Computed values

When monoclinic CdI3Li (C2/m) (-1.6% strain applied along the [100] axis) is calculated with HSE06+D3, the calculated bandgap is 3.61 eV.
When Sc3CoAg2 (Cmmm) (+1.2% biaxial strain in the (001) plane) is calculated with DFT (r2SCAN), the volume per atom is 18.4 Å^3/atom.
We ran LAK on monoclinic GeO8Si2Sn (Pm) and found that its m_e* is 0.36 m_e.
We ran r2SCAN+SOC on rhombohedral AsBi2Te (R-3m) (remark: doubtful) and found that its electronic density of states near the Fermi level (within about 0.2 eV) is 0.511 states/eV per atom and its Fermi velocity averaged over the Fermi surface is 7.673 10⁵ m/s.
We ran DFT (r2SCAN) on monoclinic As4BaCaMn4 (Pm) and found that its net magnetization is 0.00 μ_B/atom.
When tetragonal AgF2LiPb2Te2 (P-4m2) is calculated with PET-MAD-S 1.6 (machine-learned potential), the bulk modulus K is 47 GPa.
When CsKInBi (R3m) (at 0.5 GPa) is calculated with DFT-PBEsol, the volume per atom is 40.8 Å^3/atom.
We ran DFT-PBEsol on orthorhombic Ba2In2O5 (Ima2) (+2% axial strain along [010] at fixed cross-section) and found that its strain energy per atom is 2.712 meV atom⁻¹ and its uniaxial normal stress (compression negative) is 2.885 GPa.
When monoclinic Hf3S2Se10Ti3 (Cm) (lattice parameters set to Hf3Zr3S2Se10 values) is calculated with rev-vdW-DF2 (remark: doubtful: the gap is so narrow that the bands may be crossed or inverted), the calculated direct band gap is 0.079 eV.
When trigonal Cd3MgSTe3 (P3m1) is calculated with PET-OMat-S (machine-learned potential), the formation energy from the elements is -0.62 eV atom⁻¹.
When orthorhombic In2NiPd (Pmm2) ((001)-plane biaxial strain: +1%) is calculated with DFT-PBEsol, the volume per atom is 16.2 Å^3/atom.
When orthorhombic Ge4Ru7 (Imm2) is calculated with BEEF-vdW (remark: doubtful: it includes the strain energy of another functional's geometry), the formation energy from the elements is -0.03 eV atom⁻¹.
We ran MACE-MPA-0 (machine-learned potential) on SrMg2Hg2 (I4/mmm) (+2.4% biaxial strain in the (100) plane) and found that its strain energy per atom is 1.128 meV atom⁻¹ and its mean in-plane normal stress in the tension-positive convention is 0.248 GPa.
We ran DFT-PBEsol on cubic AuFe4Tb (F-43m) and found that its formation energy from the elements is -0.07 eV atom⁻¹.
When Li2BaCrO4 (I-42m) (on the lattice of Li2SrCrO4) is calculated with DFT (r2SCAN), the elastic stiffness c44 is 12.45 GPa, the highest spin moment of any atom is 1.587 μ_B, the Voigt-Reuss-Hill Poisson ratio ν_VRH is 0.396, the polycrystalline longitudinal sound velocity is 6.006 km s⁻¹, the transverse sound velocity v_t of the polycrystalline aggregate is 2.497 km s⁻¹ and the θ_D from elastic constants is 370.3 K.
We ran hybrid DFT (HSE06) on Cd3MgS2Te2 (Pmm2) (+1.6% biaxial strain in the (100) plane) and found that its calculated bandgap is 1.62 eV.